Calculated properties

| crystal | system | functional | remark | result |
|---|---|---|---|---|
| monoclinic hafnium oxide | sulfur-tungsten pair (S_O–W_Hf), charge +2, on the O site with 3 Hf at 2.04 to 2.14 Å | r2SCAN | such values missed their lab check | initial-state ΔE_B(O 1s) w.r.t. perfect crystal (avg. of 2 atoms at r = 3.4 Å from defect center, lower-valued of 2 site types at this r) 0.33 eV; O 1s BE shift vs. defect-free bulk in the initial-state approximation (single atom 3.4 Å from the defect centre, higher-valued of 2 environments at this distance) 0.41 eV; initial-state ΔE_B(O 1s), defective minus perfect crystal, for a single atom 3.8 Å from the defect centre (lower signed value of 2 site types there) 0.28 eV; O 1s BE shift vs. defect-free bulk in the initial-state approximation (single atom 3.8 Å from the defect centre, higher-valued of 2 environments at this distance) 0.42 eV |
| α-alumina | magnesium-nitrogen pair (Mg_Al–N_O), charge +2 | r2SCAN | such values missed their lab check | initial-state O 1s BE shift vs. pristine bulk (one atom, 2.9 Å from defect center) 0.51 eV; initial-state O 1s BE shift vs. pristine bulk (one atom, 3.0 Å from defect center) 1.13 eV; initial-state O 1s BE shift vs. pristine bulk (one atom, 3.1 Å from defect center) 0.34 eV; initial-state O 1s BE shift vs. pristine bulk (one atom, 3.3 Å from defect center) 0.98 eV; initial-state O 1s BE shift vs. pristine bulk (one atom, 4.7 Å from defect center) 1.06 eV; initial-state O 1s BE shift vs. pristine bulk (one atom, 4.8 Å from defect center) 1.11 eV |